First-principles data

According to hybrid DFT (HSE06), the C-C pair (Cᵢ–C_Si) in Si (charge -1, spin 1/2, about C2v symmetry, nucleus: Si with 4 Si at 2.34 to 2.35 Å, 4.43 Å from the atom with the most spin, mean of 4 alike) has a Voronoi spin population of the atom of 0.013 electrons, a PAW-sphere s spin population of the atom of 0.001 electrons and an integrated p spin density inside the atomic PAW sphere of 0.004 electrons.